Simulation summary

compound & system & functional & remark & result \\
\hline
Si(100)-(2×1):F with one F per dimer atom & etch step (*Si)2SiF2 + Br2(g) → (*Si)SiBrF2 + *SiBr (Br2 breaking the Si-Si back bond; once the site has reacted with 1 F2), periodic slab with a lateral area of 1.18 nm² & rev-vdW-DF2//r2SCAN+rVV10 & not checked against measurements & pre-reaction adsorption energy (negative = favorable) -0.24 eV; reaction energy ΔE$_r$ (product relative to isolated reactants) -1.27 eV; reaction energy ΔE at the best site identified (product minus isolated reactants) -1.37 eV \\
α-cristobalite SiO2(101) with 4.9 single silanols per nm² & reaction Si-O-H* + ZrCl4 → Si-O-ZrCl3* + HCl (next cycle's ligand exchange; following O-H* + SiCl4 → O-SiCl3* + HCl and then O-SiCl3* + H2O → O-SiCl2(OH)* + HCl and then O-SiCl2(OH)* + H2O → O-SiCl(OH)2* + HCl and then O-SiCl(OH)2* + H2O → O-Si(OH)3* + HCl; the grafted Si is bonded to one O of the surface), 1.63 nm² cell & RPBE//r2SCAN+rVV10 & not checked against measurements & adsorption energy prior to reaction (negative values indicate binding) 0.01 eV; E$_{rxn}$ (non-interacting reactants to non-interacting products) 0.12 eV; relative energy of the adsorbed product state before desorption (separated reactants = 0) 0.28 eV; E$_{des}$ of the gas-phase product -0.16 eV \\
4H-SiC(000-1) slab whose top-layer C atoms are each capped with a single H & etch step (*Si)3CH + CF3(g) → (*Si)3C• + CHF3(g) (CF3• taking H), periodic slab with a lateral area of 0.98 nm² & r2SCAN+rVV10 & not checked against measurements; on the hexagonally stacked one of this polytype's two terraces & pre-reaction adsorption energy (negative = favorable) -0.20 eV; E$_{rxn}$ (non-interacting products minus non-interacting reactants) -0.25 eV; relative energy of the adsorbed product state (separated reactants = 0) -0.54 eV; desorption energy E$_{des}$ of the volatile product 0.29 eV \\
hydroxylated α-Al$_2$O$_3$(0001) with 15.3 bridging OH per nm² & reaction O-H* + GeBr4 → O-GeBr3* + HBr (first ligand exchange), periodic cell with a 1.37 nm² cross section & rev-vdW-DF2//r2SCAN+rVV10 & not checked against measurements & adsorption energy prior to reaction (negative values indicate binding) -0.52 eV; E$_{rxn}$ (non-interacting reactants to non-interacting products) 0.36 eV; reaction energy from separated reactants to separated products at the most favorable site found 0.00 eV \\